crystal & space group & theory & result \\
\hline
BaY2TiN4 & Cmcm & r²SCAN & electrons per atom (filled shells, Ba 5p) 5.9; band centre from the valence band top (filled shells, Ba 5p) -12.12 eV; electrons per atom (filled shells, Y 4d) 1.5; band centre from the valence band top (filled shells, Y 4d) -1.77 eV; electrons per atom (filled shells, Ti 3d) 2.4; band centre from the valence band top (filled shells, Ti 3d) -2.38 eV \\
Ni4PtZn5 & P4/mmm, no. 123 & r²SCAN & width of hyperbolic range 0.00 eV; mean interband ε2 from 800 to 2500 nm 23 \\